Computed values

At the DFT (LDA) level, a bilayer of H-MoSTe (S-Mo-Te from the bottom) on MoSe2 sliding from AbA BaB to AbA CbC stacking (sites labeled bottom to top, uppercase for anions and lowercase for cations, strained to the same lattice parameter) (remark: not checked against measurements) shows an ideal interlayer shear strength for sliding from AbA BaB stacking of 597 MPa.
At the r²SCAN+rVV10 level, a parallel bilayer of BN sliding from Ab Bc to Ab Ca stacking (at +1% biaxial strain, sites lettered from the bottom, anions in capitals) (remark: not checked against measurements) shows a theoretical shear strength for interlayer slip of 292 MPa, a 2D elastic tensor component C11 of one layer of 285.6 N/m and a 2D elastic tensor component C12 of one layer of 53.1 N/m.
According to r²SCAN+rVV10, an antiparallel bilayer of SnS2 sliding from AbC AcB to AbC BaC stacking (at -2% biaxial strain, sites lettered from the bottom, anions in capitals) (remark: not checked against measurements) has a theoretical shear strength for interlayer slip of 316 MPa, a 2D elastic tensor component C11 of one layer of 94.8 N/m and a 2D elastic tensor component C12 of one layer of 24.9 N/m.
According to rev-vdW-DF2, a bilayer of α-In2Se3 (fourfold side up) on α-In2Se3 (fourfold side down) sliding from AbBcA BaCcB to AbBcA CbAaC stacking (under a vertical pressure of 0.5 GPa, sites lettered from the bottom, anions in capitals) (remark: not checked against measurements; a layer's own planes slip at some shifts, so it may keep its form only by symmetry; sensitive to the choice of valence shells) has a theoretical shear strength for interlayer slip of 465 MPa.
At the r²SCAN+rVV10 level, a parallel bilayer of WSe2 sliding from AbA BcB to AbA CaC stacking (at -4% biaxial strain, sites lettered from the bottom, anions in capitals) (remark: not checked against measurements) shows a theoretical shear strength for interlayer slip of 374 MPa, a 2D elastic tensor component C11 of one layer of 179.3 N/m and a 2D elastic tensor component C12 of one layer of 32.9 N/m.
According to r²SCAN+rVV10, a bilayer of α-In2Se3-type Ga2S3 (fourfold side up) on α-In2Se3-type Ga2S3 (fourfold side down) sliding from AbBcA BcAaB to AbBcA CaBbC stacking (sites lettered from the bottom, anions in capitals) (remark: not checked against measurements; the shear stress is rough) has a peak interlayer shear stress (out of AbBcA BcAaB stacking) of 343 MPa.
According to DFT (LDA), a bilayer of H-WSTe (Te-W-S from the bottom) on WSe2 sliding from AbA BaB to AbA CbC stacking (sites labeled bottom to top, uppercase for anions and lowercase for cations, strained to the same lattice parameter) (remark: not checked against measurements) has an ideal interlayer shear strength for sliding from AbA BaB stacking of 1066 MPa.
According to r²SCAN+rVV10, a 0°-aligned H-MoTe2 bilayer undergoing interlayer slip from AbA BcB to AbA CaC (ε_biaxial = -1%, registry given bottom first, anions in caps) (remark: not checked against measurements) has a theoretical shear strength for interlayer slip of 410 MPa, a 2D elastic tensor component C11 of one layer of 98.0 N/m and a 2D elastic tensor component C12 of one layer of 21.5 N/m.